[r2SCAN+U and HSE06] CaMg14CrO16 (No. 47): strongest infrared line = 384 cm-1, strongest infrared line's intensity = 3571 km/mol, total infrared intensity = 19607 km/mol, highest polar longitudinal frequency = 730 cm-1